Calculated properties

- Zn4OS3 [P-43m]: r²SCAN+rVV10 net spin moment 0.00 μ_B/atom
- Bi8Y7Sr16GeO48 [P1]: r²SCANh (remark: the magnetic order is undecided) net spin moment 0.01 μ_B/atom